- bare β-Si3N4(0001), C atom (in C6H14NSi; bonded to H, N and 2 C; one of 2 alike) of reacted SiH3(NiPr2) (split into C6H14NSi (on N and Si), H (on Si) and 2 × H (on N)), coverage 0.67 per nm²: r²SCAN+rVV10 (remark: the surface is metastable, as it has a lower form; other products may be lower) bond length C-H 1.09 Å, bond length C-N 1.47 Å, shortest bond length C-C 1.53 Å, longest bond length C-C 1.54 Å, height above the adsorbate-free surface's top heavy atom 2.3 Å
- adsorbate-free Ta (110) facet, C atom (in CH3Ga; bonded to 3 H and Ga) of reacted GaMe3 (split into CH3Ga (on Ta) and 2 × CH3 (on Ta)), adsorbed at a surface density of 0.81 × 10¹⁴ per cm²: r²SCAN+rVV10 (remark: other products may be lower) bond length C-H 1.09 Å, bond length C-Ga 1.96 Å, height above the adsorbate-free surface's top heavy atom 4.1 Å
- amorphous SiO2 with 4.1 F atoms/nm², C atom (bonded to 3 H and C) of intact adsorbed BuNH2, adsorbed at a surface density of 0.69 × 10¹⁴ per cm²: r²SCAN+rVV10 (remark: one small patch, and a learned potential made the glass; the surface is metastable, as it has a lower form) bond length C-H 1.09 Å, bond length C-C 1.52 Å, height above the adsorbate-free surface's top heavy atom 2.3 Å
- Ru(0001), with a full layer of H in fcc hollows, C atom (in a molecule with no bond to the surface; bonded to 3 H and In; one of 3 alike) of intact adsorbed InMe3, coverage 0.99 per nm²: r²SCAN+rVV10 bond length C-H 1.09 Å, bond length C-In 2.18 Å, height above the adsorbate-free surface's top heavy atom 3.7 Å